Computed values

Q: What does transition-state theory on RPBE with r2SCAN+rVV10's prefactor give for Rh/Cu(111) (single adatom, B step, triangular microfacet) (remark: the same calculation in r2SCAN+rVV10 missed its lab check on barriers; the adatom is metastable, as it's lower once it enters or rearranges the surface)?
A: The hopping rate per path along the step edge, at its foot, at 25 °C is 880000 s⁻¹, the hopping rate per path along the step edge, at its foot, at 100 °C is 1.7e+07 s⁻¹, the hopping rate per path along the step edge, at its foot, at 250 °C is 5e+08 s⁻¹ and the hopping rate per path along the step edge, at its foot, at 400 °C is 3.3e+09 s⁻¹.